Compound & Symmetry & System & Method & Lowest zone-center optical phonon frequency (negative if imaginary) [cm⁻¹] \\
\hline
Ba₂GaTaO₆ & P4/mmm, tetragonal & - & DFT-PBE & 66.86 \\
θ-TaN & - & uniaxial strain ∥ [11̄00]: +1.6% & DFT-PBEsol & 514.9 \\
YInAlN₃ & Imm2, orthorhombic & - & PET-OMat-S (machine-learned potential) & -250.2 \\
Mg₃Sb₂ & P3̄m1, trigonal & ε = +1.6% along [0001], all other strain components zero & PET-OMat-S (machine-learned potential) & 70.11 \\